Simulation summary

rhombohedral La<sub>2</sub>MnNiO<sub>6</sub> was studied in r²SCAN-L, where its largest single-site spin moment (m<sub>max</sub>) equals 2.853 μB. In experiments on La2MnNiO6 (double perovskite), the ordered moment is 3 μB (ceramic, for Mn, neutron diffraction).